In$_4$ZnAs$_4$S [R3m], on the lattice of ZnGa4As4S; HSE06; mean nearest-neighbour distance 2.415 angstrom; ⟨d⟩ from the In site to its 4 NNs 2.465 angstrom
InPd$_6$La$_2$ [P$\bar{3}$m1]; GGA-PBEsol (remark: without LO-TO splitting); highest-frequency Γ mode without LO–TO splitting 235 cm^-1
Al$_3$CuAs$_2$Se$_2$ [P$\bar{4}$m2]; GGA-PBEsol (remark: without LO-TO splitting); highest-frequency Γ mode without LO–TO splitting 393 cm^-1
WMg6 [Fm-3m]; EAM (force field); aggregate compressional wave velocity V$_P$ 5.268 km s⁻¹; polycrystalline shear wave velocity 2.836 km s⁻¹; elastic Debye temperature θ$_D$ 327.4 K